At the DFT (PBEsol) level, NbNiAs [P-62m] shows an incompressibility of 206 GPa.